At the r2SCAN+rVV10 level, tetragonal (P42/nmc) HfO2 with Cr on 12.5% of the cation sites and compensating vacancies on 3.12% of the O sites (stress-free, one quasi-random Hf28Cr4O62 cell) (remark: the tetragonal cell is distorted, and is tetragonal only on average) shows an effective number of nearest neighbors of Cr of 5.1.